Simulation summary

formula & symmetry & case & theory & remark & result \\
\hline
Ba3SnF2 & Cmcm, no. 63 & at 1 GPa & PET-OMat-S (machine-learned potential) & - & V/N 33.0 Å^3/atom \\
Mo2Ni & I4/mcm, no. 140 & -1.6% biaxial strain in the (001) plane & GGA-PBEsol & - & DOS near EF (about ±0.2 eV) 1.047 states/eV per atom; energy relative to the unstrained structure 9.812 meV per atom; average in-plane normal stress (+ tensile, − compressive) -7.125 GPa \\
C18H10Cl2P2 & P2_1/c, no. 14 & - & r2SCAN+D3(BJ) & - & V/N 11.9 Å^3/atom \\
NaVO2 & P2/c, no. 13 & - & GGA-PBEsol & - & calculated density 4.430 g/cm^3; mean NN distance 2.034 Å; unit-cell parameter a 2.915 Å; b-axis lattice constant 6.549 Å; lattice parameter c 5.079 Å; angle β between the conventional lattice vectors a and c 125.0 degrees \\
ZrSeS & P-4m2, no. 115 & +0.5% uniaxial strain along [100] & GFN1-xTB (tight binding) & - & V/N 25.5 Å^3/atom \\
MnNi5 & P-62m & -0.75% biaxial strain in the (0001) plane & HSE06 & doubtful & energy relative to the unstrained structure 1.322 meV per atom; average in-plane normal stress (+ tensile, − compressive) -2.498 GPa \\
CrGeF4 & C2/c, no. 15 & - & GGA-PBEsol & not the ground state & average Cr-site bond length (6 nearest neighbors) 2.115 Å \\
MnCrB8 & P2/m, no. 10 & - & r²SCAN & - & polycrystalline longitudinal sound velocity 12.05 km s⁻¹; transverse wave speed cT in a polycrystalline solid 7.835 km s⁻¹; Debye characteristic temperature from elastic data 1322 K \\
B7N4P3 & I-4m2, no. 119 & +3% uniaxial strain along [100] & HSE06 & - & lattice parameter c 27.79 Å; calculated density 3.247 g/cm^3; mean NN distance 1.724 Å; shortest bond length from B to its first coordination sphere 1.642 Å; distance from B to its farthest first-shell neighbor 1.867 Å; mean strain normal to the load axis -0.417 % \\
Ti3Ga & I4/mmm, no. 139 & - & LDA (VWN) & - & DOS near EF (about ±0.2 eV) 0.964 states/eV per atom; Fermi velocity averaged over the Fermi surface 2.497 10⁵ m/s \\
Hf2SnS2Se4 & P3m1 & - & LDA & - & calculated direct gap Eg,dir 1.174 eV \\
Cs6TeSO8F2 & F-43m & +3% biaxial strain in the (111) plane, other dimensions held & GGA-PBEsol & - & average in-plane normal stress (+ tensile, − compressive) 1.436 GPa \\